Computed values

Q: What does LDA against the same mixture give for ordered In0.5Al0.5N in #122 (compare: mixture)?
A: The E(compound) − E(competing-phase mixture) in DFT-LDA is 27 meV/atom.

Task: estimate the LDA against the same mixture result for Na2ZnCo2O5 in #12 (compare: mixture).
Answer: E(compound) − E(competing-phase mixture) in DFT-LDA 37 meV/atom

Task: estimate the LDA against the same mixture result for LiO3 in Imm2 (compare: mixture).
Answer: E(compound) − E(competing-phase mixture) in DFT-LDA 49 meV/atom

Q: What does LDA against the same mixture give for α-MoSi2 in I4/mmm (compare: mixture)?
A: The E(compound) − E(competing-phase mixture) in DFT-LDA is -187 meV/atom.

Q: What does LDA against the same mixture give for Rb2Sc2SnSe5 in P21/m (compare: mixture)?
A: The E(compound) − E(competing-phase mixture) in DFT-LDA is 44 meV/atom.

Q: What does LDA against the same mixture give for BaMnON in #129 (compare: mixture)?
A: The E(compound) − E(competing-phase mixture) in DFT-LDA is 41 meV/atom.

Task: estimate the LDA against the same mixture relaxed again result for CoNi14In7 in #38 (compare: mixture).
Answer: E(compound) − E(competing-phase mixture) in DFT-LDA 37 meV/atom

Task: estimate the LDA against the same mixture result for PtBe2 in Fddd (compare: mixture).
Answer: E(compound) − E(competing-phase mixture) in DFT-LDA -27 meV/atom

Task: estimate the LDA against the same mixture result for ordered K0.2Li0.8Br in #4 (compare: mixture).
Answer: E(compound) − E(competing-phase mixture) in DFT-LDA 50 meV/atom

Task: estimate the LDA against the same mixture result for filled skutterudite CeFe4P12 in Im-3 (compare: mixture).
Answer: E(compound) − E(competing-phase mixture) in DFT-LDA -108 meV/atom

Q: What does LDA against the same mixture give for MgCo2NiC in P4/mmm (compare: mixture)?
A: The E(compound) − E(competing-phase mixture) in DFT-LDA is -95 meV/atom.

Task: estimate the LDA against the same mixture result for AlBN2 in #14 (compare: mixture).
Answer: E(compound) − E(competing-phase mixture) in DFT-LDA 155 meV/atom